With RPBE, we obtain for a (11-20)-oriented trigonal Cu2AsBr surface [P3m1, #156] (3.5 Å film) (remark: doubtful: it includes the strain energy of another functional's geometry) a surface energy of 0.2 J m⁻². With PET-OMat-S (machine-learned potential), we obtain for a (110)-oriented orthorhombic W2CoNi surface [Pmmm, #47] (4.3 Å film) (remark: doubtful) a surface energy of 2.4 J m⁻². Calculations on a (10-10)-oriented rhombohedral PtAu surface [R-3m, #166] (4.1 Å film) with r²SCAN (remark: doubtful: it includes the strain energy of another functional's geometry) yield a surface energy of 1.4 J m⁻². Calculations on a (11-20)-oriented rhombohedral InAlAsSb surface [R3m, #160] (7.9 Å film) with WC (remark: doubtful: it includes the strain energy of another functional's geometry) yield a surface energy of 0.4 J m⁻². With GGA-PBE, we obtain for the (111) surface of Co3Cu [Pm-3m] (4.1 Å film) a surface energy of 1.8 J m⁻². Calculations on a (11-20)-oriented rhombohedral PdCoOSe surface [R3m, #160] (6.3 Å film) with GGA-PBE yield a surface energy of 0.5 J m⁻². Calculations on a (11-20)-oriented trigonal In2AlPSb2 surface [P3m1, #156] (6.5 Å film) with PET-MAD-S 1.6 (machine-learned potential) yield a surface energy of 0.5 J m⁻². Calculations on a (010)-oriented orthorhombic HfTiSi2 surface [Pmc2_1, #26] (5.1 Å film) with GGA-PBEsol yield a surface energy of 2.6 J m⁻². Calculations on a (001)-oriented orthorhombic CaTiO3 surface [Pnma, #62] (5.3 Å film) with r²SCAN (remark: doubtful: it includes the strain energy of another functional's geometry) yield a surface energy of 1.1 J m⁻². Calculations on a (100)-oriented orthorhombic TaNb3N4 surface [Imm2, #44] (4.4 Å film) with GGA-PBEsol yield a surface energy of 2.8 J m⁻². Calculations on a (101)-oriented tetragonal RbAu4In2 surface [I4/mcm, #140] (6.0 Å film) with GGA-PBEsol yield a surface energy of 0.7 J m⁻². Calculations on a (11-20)-oriented trigonal TiMoAlC surface [P-3m1, #164] (6.0 Å film) with r²SCAN (remark: doubtful: it includes the strain energy of another functional's geometry) yield a surface energy of 2.7 J m⁻². With PBE+D3, we obtain for a (0001)-oriented rhombohedral InGaO3 surface [R-3, #148] (4.7 Å film) (remark: doubtful: it includes the strain energy of another functional's geometry) a surface energy of 1.5 J m⁻². Calculations on a (10-10)-oriented hexagonal FeTe surface [P6_3/mmc, #194] (14.3 Å film) with DFT-LDA (remark: doubtful: it includes the strain energy of another functional's geometry) yield a surface energy of 1.0 J m⁻². Calculations on a (010) slab of sinoite (Si2N2O) (11.1 Å film) with r²SCAN yield a surface energy of 2.3 J m⁻². Calculations on a (111)-oriented cubic Pt3Hg surface [Pm-3m, #221] (4.6 Å film) with WC (remark: doubtful: it includes the strain energy of another functional's geometry) yield a surface energy of 1.4 J m⁻².